Computed values

We ran HSE06 on r²SCAN+rVV10 geometries on a freestanding ZrO2 membrane with (110) faces and 6 cation layers, derived from the tetragonal P42/nmc polymorph (indexing cell 3.6 Å × 3.6 Å × 5.2 Å, HCl uptake of 2 per 26 Å² per side) (remark: not checked against measurements; the bare film is only metastable; it may have no barrier to the lower form; sensitive to the arrangement of H; only metastable) and found that its shift in bulk-based ionization potential from the bare-slab value (averaged over both surfaces) is 0.90 eV.